Simulation summary

| Formula | Symmetry | System | Method | Remark | Result | experimental value |
|---|---|---|---|---|---|---|
| PtSc15Ge8Se32 | C2/m | - | r2SCANh | - | crystallographic density D_x 4.62 g/cm3; energy above the lowest-energy combination of other phases 126 meV/atom | - |
| Hf2Zr6N | P-3m1 | (10-10) surface | DFT-r2SCAN | - | surface energy per unit area 1.92 J/m² | - |
| half-Heusler ScPtSb | - | - | r2SCAN+rVV10 | - | crystallographic density D_x 9.47 g/cm3; energy above the lowest-energy combination of other phases -250 meV/atom; E_coh 5.67 eV atom⁻¹ | - |
| Hf21TlSn3GeC14Sb10 | R3 | - | DFT-r2SCAN | - | total magnetic moment per atom 0.00 Bohr magnetons per atom | - |
| calcium scandium oxide | Fd-3m | (100) slab | DFT-PBEsol | - | IP 5.22 eV | - |
| Mg2PtTi2O8 (magnesium platinum titanium oxide) | C2/m | (110) slab | DFT-r2SCAN | - | surface energy per unit area 1.08 J/m² | - |
| ScSbO4 | P2/c | - | r2SCAN+rVV10 | - | mean atomic volume 11.7 Å³/atom | - |
| dinickel germanide | P-62m | - | DFT-r2SCAN | - | crystallographic density D_x 9.01 g/cm3; energy above the lowest-energy combination of other phases 6 meV/atom; E_coh 4.65 eV atom⁻¹; total density of states (TDOS) at E_F 0.32 per eV per atom | - |
| Na3Cd2TaO6 (sodium cadmium tantalum oxide) | C2/m | - | DFT-HSE06 | - | calculated electronic band gap 3.83 eV | - |
| AlB2-type HfB2 | P6/mmm | - | DFT-r2SCAN | - | crystallographic density D_x 11.21 g/cm3; E_coh 7.32 eV atom⁻¹; total density of states (TDOS) at E_F 0.088 per eV per atom | density = 11.2 g/cm³ (hexagonal, theoretical density), cohesive energy = 7.24 eV per atom (hexagonal, atomization energy from thermochemical data at 298 K) |
| strontium monoxide | P6_3/mmc | - | DFT-r2SCAN | - | total magnetic moment per atom 0.00 Bohr magnetons per atom | - |
| Hf10PdC8S4 | P2/m | - | DFT-r2SCAN | the magnetic order is undecided | total magnetic moment per atom 0.00 Bohr magnetons per atom | - |
| TiTa3S6 (titanium tantalum sulfide) | Cmcm | (021) slab | r2SCAN+rVV10 | - | surface energy per unit area 1.30 J/m² | - |
| Ti5CN3 | R3 | - | DFT-r2SCAN | - | formation energy per atom -1.59 eV atom⁻¹ | - |
| NaYB4C4 | I422 | - | DFT-HSE06 | - | total magnetic moment per atom 0.00 Bohr magnetons per atom | - |
| aluminium arsenide | Pbca | - | DFT-HSE06 | - | total magnetic moment per atom 0.00 Bohr magnetons per atom | - |